| compound | symmetry | method | distance from aluminum to the closest atom in its first coordination shell [Å] | distance from aluminum to the furthest atom in its first coordination sphere [Å] |
|---|---|---|---|---|
| Ru2CuAl6 intermetallic | C2/m | DFT-r2SCAN | 2.551 | 3.173 |
| Al2PAs | R3m | DFT-HSE06 | 2.370 | 2.454 |
| InAl3N4 (indium aluminum nitride) | Pm | DFT-PBEsol | 1.842 | 1.953 |